Computed values

With HSE06, we obtain for monoclinic ScAg3As2O8 in C2/m (under 6 GPa) a calculated lowest direct bandgap of 2.929 eV.
With DD-r2SCANH, we obtain for monoclinic HfPbGe2O8 in P2/m a calculated lowest direct bandgap of 2.810 eV.
With HSE06, we obtain for hexagonal CsLaS2 in P63/mmc (at the lattice parameters of CsTbS2) a calculated lowest direct bandgap of 3.159 eV.
Calculations on tetragonal MgCdGe2As4 in I-4 (uniaxial strain ∥ [100]: +2%) with PBE0 yield a calculated lowest direct bandgap of 1.576 eV, an energy difference ΔE with respect to the unstrained lattice of 1.915 meV/atom and a σ_uniaxial (tensile > 0) of 1.255 GPa.
Calculations on monoclinic KHBr2 in C2/c with HSE06 yield a calculated lowest direct bandgap of 5.872 eV.
Calculations on Sr2GeO4 in P21/m (at 4 GPa) with DD-PBE0+SOC yield a calculated lowest direct bandgap of 7.040 eV.
With LDA, we obtain for orthorhombic Rb3Li2I5 in Immm a calculated lowest direct bandgap of 3.216 eV.
Calculations on monoclinic CuAgGeS2Te in Cm with HSE06 yield a calculated lowest direct bandgap of 1.190 eV.